DFT results

Ni2RhCu5 (space group Pbam) by DFT-r2SCAN → electronic DOS at the Fermi energy 0.67 per eV per atom
hexagonal Y4In5 (space group P63/mcm, no. 193) by DFT-r2SCAN → electronic DOS at the Fermi energy 0.66 per eV per atom
orthorhombic La3Co4 (space group Immm, no. 71) by DFT-r2SCAN → electronic DOS at the Fermi energy 0.31 per eV per atom
orthorhombic Cu5Zn7In (space group Imm2, no. 44) by DFT-r2SCAN → electronic DOS at the Fermi energy 0.16 per eV per atom
orthorhombic MoPt2Ge3 (space group Pmc21, no. 26) by DFT-r2SCAN → electronic DOS at the Fermi energy 0.21 per eV per atom
tetragonal Rb2BaAcF8 (space group I-4m2, no. 119) by DFT-r2SCAN → electronic DOS at the Fermi energy 1.17 per eV per atom
rhombohedral LaSc2Ir9 (space group R-3m, no. 166) by DFT-r2SCAN → electronic DOS at the Fermi energy 1.12 per eV per atom
cubic Li2MgTl (space group Fm-3m, no. 225) by DFT-r2SCAN → electronic DOS at the Fermi energy 0.29 per eV per atom